First-principles data

Calculations on arsenic on the nitrogen site paired with boron on the gallium site (As_N–B_Ga) in alpha-gallium nitride (charge +4, C1 symmetry, local vibrational mode: the 3rd highest of 5 found about its light atoms, mostly of atoms other than the defect's B) with r2SCAN (remark: further local modes may be missing; may lie within the host's longitudinal optical band) yield a mode kinetic energy fraction on N at 1.47 Å from the defect's B of 0.20, a mode kinetic energy fraction on N at 1.44 Å from the defect's B of 0.17, a fraction of the mode's kinetic energy localized on the defect's B atom of 0.09, a fraction of the mode's kinetic energy on a nearby N atom (larger contribution of 2 such atoms) of 0.09 and a squared amplitude of the normalized mass-weighted eigenvector on a nearby N atom (smaller value of 2 such atoms) of 0.08.